Computed values

Crystal	Symmetry	Theory	Remark	SnSe–MgSe mixing energy (Fm3̄m endmembers as reference) [meV atom⁻¹]
MgSnSe2	P4/mmm	revTPSS	doubtful: the cell and its end members may not have kept one structure	82.88